Simulation summary

We ran WC on BaAg2 (space group Cmmm) and found that its density of states N(E) averaged over approximately E_F ± 0.4 eV is 0.442 states/eV per atom.

When Ni4AgSe8 (space group F-43m) (+0.8% uniaxial strain along [111]) is calculated with r2SCAN+rVV10, the density of states N(E) averaged over approximately E_F ± 0.4 eV is 0.540 states/eV per atom, the strain energy per atom is 0.243 meV/atom and the uniaxial stress (tension positive) is 0.503 GPa.

When Ta2Sn2S7Se (space group P3m1) (+1.5% shear strain between [11-20] and [1-100]) is calculated with HSE06, the density of states N(E) averaged over approximately E_F ± 0.4 eV is 0.255 states/eV per atom.

When Hf4ZrS8Te2 (space group C2/m) (at p = 2 GPa) is calculated with r2SCAN+D3(BJ), the density of states N(E) averaged over approximately E_F ± 0.4 eV is 0.157 states/eV per atom.

We ran r2SCAN on Ti4CdAg (space group Pmmn) and found that its density of states N(E) averaged over approximately E_F ± 0.4 eV is 0.779 states/eV per atom, its Hill-averaged shear modulus G_H is 42.37 GPa, its Young's modulus E in the Hill approximation is 112.3 GPa, its ν (Hill average) is 0.325, its v_L (polycrystal) is 5.026 km/s and its polycrystalline transverse sound velocity is 2.559 km/s.

When WCr2PtC (space group P4/mmm) (-0.5% isotropic strain within the (001) plane) is calculated with HISS, the density of states N(E) averaged over approximately E_F ± 0.4 eV is 0.319 states/eV per atom, the largest local magnetic moment (spin contribution) is 2.481 Bohr magnetons, the strain energy per atom is 1.004 meV/atom and the average in-plane normal stress (+ tensile, − compressive) is -2.577 GPa.

When V4O9 (space group Pnma) (+1.5% uniaxial deformation along [010]) is calculated with TM (remark: doubtful: the average over energy may be far from the value at the Fermi level itself, and can even change the other way), the density of states N(E) averaged over approximately E_F ± 0.4 eV is 0.211 states/eV per atom.

We ran PBEsol on TaW4TiN6 (space group P-6m2) and found that its density of states N(E) averaged over approximately E_F ± 0.4 eV is 0.408 states/eV per atom.

When TiCo2CuAlGa (space group Pmm2) (Pmm2-ordered, unlike-pair fraction 50%) is calculated with mBEEF, the density of states N(E) averaged over approximately E_F ± 0.4 eV is 0.564 states/eV per atom.

We ran HSEsol on Ta2TiSiC4 (space group P3m1) (P3m1-ordered, unlike-pair fraction 30%) and found that its density of states N(E) averaged over approximately E_F ± 0.4 eV is 0.274 states/eV per atom.

We ran BEEF-vdW on Mn3Ni (space group P-4m2) and found that its density of states N(E) averaged over approximately E_F ± 0.4 eV is 1.159 states/eV per atom and its largest local magnetic moment (spin contribution) is 1.410 Bohr magnetons.

When Ge6Si5C3 (space group Cm) (at p = 2 GPa) is calculated with GFN1-xTB (tight binding), the density of states N(E) averaged over approximately E_F ± 0.4 eV is 0.088 states/eV per atom.

We ran HSE06 on MgAg2TeSe4 (space group Imma) (+0.5% biaxial strain in the (010) plane) and found that its density of states N(E) averaged over approximately E_F ± 0.4 eV is 0.141 states/eV per atom.

We ran r2SCAN on V12W2SiGe (space group Fm-3) and found that its density of states N(E) averaged over approximately E_F ± 0.4 eV is 0.880 states/eV per atom.

We ran AM05 on Ba4NiBiO8 (space group Cmmm) (+1.5% uniaxial deformation along [001]) and found that its density of states N(E) averaged over approximately E_F ± 0.4 eV is 0.370 states/eV per atom.

We ran HSE03 on Sc6Bi2SbS3 (space group C2/m) and found that its density of states N(E) averaged over approximately E_F ± 0.4 eV is 0.410 states/eV per atom.

When ε-cobalt (space group P4_132) (-4.5% isotropic strain within the (110) plane) is calculated with r2SCAN, the density of states N(E) averaged over approximately E_F ± 0.4 eV is 0.879 states/eV per atom, the spin polarization ratio near the Fermi energy is -71.21 %, the largest local magnetic moment (spin contribution) is 1.955 Bohr magnetons, the strain energy per atom is 52.42 meV/atom and the average in-plane normal stress (+ tensile, − compressive) is -17.22 GPa. In experiments on unstrained Co (phase not stated), the ordered moment is 1.71 μB (for Co, spin moment, 3d plus 4s, neutron diffraction).

When Y6CuAuAl4 (space group I4/mmm) is calculated with PBEsol, the density of states N(E) averaged over approximately E_F ± 0.4 eV is 0.641 states/eV per atom, the Hill-averaged shear modulus G_H is 31.50 GPa, the Young's modulus E in the Hill approximation is 82.39 GPa, the elastic stiffness coefficient c11 is 127.3 GPa, the elastic stiffness coefficient c12 is 19.16 GPa and the elastic stiffness coefficient c13 is 66.33 GPa.

We ran PBEsol on Ag5BiO5 (space group C2/m) and found that its density of states N(E) averaged over approximately E_F ± 0.4 eV is 0.333 states/eV per atom.

When Fe5Co4Si3 (space group Imm2) is calculated with PBEsol, the density of states N(E) averaged over approximately E_F ± 0.4 eV is 0.631 states/eV per atom, the spin polarization ratio near the Fermi energy is -20.93 % and the largest local magnetic moment (spin contribution) is 2.693 Bohr magnetons.

When BiAsTe (space group Pnma) (at the lattice parameters of BiAsSe) is calculated with v2-sregTM, the density of states N(E) averaged over approximately E_F ± 0.4 eV is 0.138 states/eV per atom.

When Ca3FeRuO8 (space group R3m) is calculated with LDA, the density of states N(E) averaged over approximately E_F ± 0.4 eV is 0.486 states/eV per atom, the spin polarization ratio near the Fermi energy is 27.98 % and the largest local magnetic moment (spin contribution) is 2.813 Bohr magnetons.

We ran r2SCAN on Ta3NbRu2 (space group P1) (remark: doubtful: the cells may differ in a second way, such as a distortion that only some of them made, so their differences needn't come from the stated change) and found that its density of states N(E) averaged over approximately E_F ± 0.4 eV is 0.697 states/eV per atom and its configurational energy (Amm2 ordering taken as zero) is -1.801 meV/atom.

We ran rev-vdW-DF2 on TiMo3Se6Te2 (space group Imm2) (at p = 2 GPa) and found that its density of states N(E) averaged over approximately E_F ± 0.4 eV is 0.451 states/eV per atom.

We ran r2SCAN+SOC on Ti5NbRu6 (space group Immm) and found that its density of states N(E) averaged over approximately E_F ± 0.4 eV is 0.398 states/eV per atom.

We ran AM05 on Cu3Ag6In2 (space group C2/m) and found that its density of states N(E) averaged over approximately E_F ± 0.4 eV is 0.288 states/eV per atom.

When Ag4Co3IrTe8 (space group R-3m) (-3% equibiaxial strain in (0001), other strain components zero) is calculated with HSE06, the density of states N(E) averaged over approximately E_F ± 0.4 eV is 0.193 states/eV per atom, the strain energy per atom is 21.36 meV/atom and the average in-plane normal stress (+ tensile, − compressive) is -4.594 GPa.

We ran LDA on Ti2Rh2Co2ZnAl (space group P-4m2) and found that its density of states N(E) averaged over approximately E_F ± 0.4 eV is 0.626 states/eV per atom.

We ran PBEsol on Ti5Co6Cu (space group Immm) (-1.5% uniaxial deformation along [001]) and found that its density of states N(E) averaged over approximately E_F ± 0.4 eV is 0.886 states/eV per atom, its strain energy per atom is 0.922 meV/atom and its uniaxial stress (tension positive) is -1.687 GPa.

We ran optPBE-vdW on Y2Cu3Al (space group R-3m) and found that its density of states N(E) averaged over approximately E_F ± 0.4 eV is 0.658 states/eV per atom.

When Sc4CSeS2 (space group P-1) (+2.4% isotropic strain within the (001) plane) is calculated with PBEsol, the density of states N(E) averaged over approximately E_F ± 0.4 eV is 0.342 states/eV per atom, the strain energy per atom is 12.27 meV/atom and the average in-plane normal stress (+ tensile, − compressive) is 4.770 GPa.

We ran PBEsol on B5Al3PSb7 (space group Pmm2) (-2.4% [100] uniaxial strain, lateral dimensions fixed) and found that its density of states N(E) averaged over approximately E_F ± 0.4 eV is 0.124 states/eV per atom, its strain energy per atom is 4.808 meV/atom and its uniaxial stress (tension positive) is -3.255 GPa.